Computed values

r2SCAN gives the (101) surface of BeCu2I4 in I-42m (10.5 Å film) an ionization potential of 5.43 eV.
r2SCAN gives the (010) surface plane of C₄CrHf₂Ti in #12 (7.8 Å thick film) (remark: doubtful) a surface energy of 3.29 J/m².
MS0 gives the (101) surface plane of SnV₂ in #139 (15.2 Å thick film) a density of states within about 0.2 eV of the Fermi level of 0.807 states/eV per atom.
HSE06 gives germanium incorporated on the bismuth sublattice in AsAu₂BiCs₄ in #38 (1 out of 4) a calculated widest gap near the Fermi level of 0.822 eV, a calculated gap between filled and empty levels of 0.822 eV, a net spin moment of the cell of 1 μB and a largest spin moment on one atom of 0.228 μB.
r2SCAN gives zinc incorporated on the magnesium sublattice (4-fold site) in Mg₃Nb₆O₁₁ in #164 (1 out of 6) a lattice constant a of 6.046 Å, a lattice constant c of 7.469 Å, a mean distance from the doped site to its 4 nearest neighbours of 1.987 Å and a change in volume per atom of -0.086 %.
r2SCAN predicts that Se substituting for P (site 2 of 2) in Al2NP in P3m1 (1 in 8) has a lattice constant a of 3.488 Å, a lattice constant c of 11.45 Å, a mean distance from the doped site to its 4 nearest neighbours of 2.427 Å and a change in volume per atom of 0.424 %.
MACE-MPA-0 (machine-learned potential) gives Ni₃V in #194 a bulk modulus of 228 GPa.
LDA predicts that Mg₂RhSi in #194 has a density of states within about 0.2 eV of the Fermi level of 0.227 states/eV per atom.
r2SCAN predicts that the (001) surface plane of Li₂O in #136 (9.2 Å thick film) has a surface energy of 1.29 J/m².
r2SCAN gives Pb substituting for Ga (site 2 of 3) in MnGa in R-3m (1 in 13) a density of states within about 0.4 eV of the Fermi level of 0.582 states/eV per atom, a spin polarisation near the Fermi level of -34.39 % and a largest spin moment on one atom of 3.484 μB.
HISS+SOC gives the (001) surface of WPd4 in I4/m (7.6 Å film) a work function of 4.90 eV.
MACE-MPA-0 (machine-learned potential) gives neutral antisite barium on the lithium sublattice in Ba₂H₆LiNa in #123 (40-atom simulation cell, with respect to the elemental phases) (remark: doubtful) a formation energy of 3.19 eV.
r2SCAN predicts that gallium incorporated on the iridium sublattice in post-perovskite CaIrO₃ (1 out of 6) has a density of states within about 0.4 eV of the Fermi level of 0.477 states/eV per atom.
HSE06 gives the (100) surface of Mn2Ga5 in P4/mbm (4.3 Å film) a density of states within about 0.2 eV of the Fermi level of 0.373 states/eV per atom and a largest spin moment on one atom of 4.157 μB.
BEEF-vdW gives the (110) surface plane of Au₈Ir in #139 (6.1 Å thick film) a calculated band gap of 0.00 eV.
N12 gives Zr2Ti2As4TeSe3 in C2 a density of states within about 0.4 eV of the Fermi level of 0.254 states/eV per atom.
r2SCAN gives neutral antisite copper on the magnesium sublattice in CuIr₂MgSc₄ in #166 (32-atom simulation cell, with respect to the elemental phases) a formation energy of -0.49 eV.
optPBE-vdW predicts that Zn substituting for Ge in Nb2BGe in P63/mmc (1 in 8) (remark: doubtful) has a substitution energy of 0.84 eV.
HSEsol predicts that the (10-10) surface plane of Ga₃Ge₂NiSc₃ in #189 (5.7 Å thick film) has a density of states within about 0.2 eV of the Fermi level of 0.271 states/eV per atom.
r2SCAN gives F₆LiRbSn in #149 a mean electron effective mass of 0.75 electron masses.
r2SCAN gives the (111) surface plane of PuRh₃ in #221 (11.4 Å thick film) a work function of 3.89 eV.
r2SCAN gives the (101) surface plane of Al₂Co₃Ti₅ in #123 (11.3 Å thick film) (remark: doubtful) a surface energy of 2.39 J/m².
SevenNet-l3i5 (machine-learned potential) gives Pd₂VZn in #123 an elastic constant C44 of 52.50 GPa, a Poisson's ratio (Hill average) of 0.356, a longitudinal speed of sound in a polycrystal of 4.308 km/s, a transverse speed of sound in a polycrystal of 2.038 km/s and an elastic Debye temperature of 279.6 K.
rVV10 predicts that an ultrathin sheet of S₂Se₂SnW in #8 (3L) has a density of states within about 0.2 eV of the Fermi level of 0.324 states/eV per atom.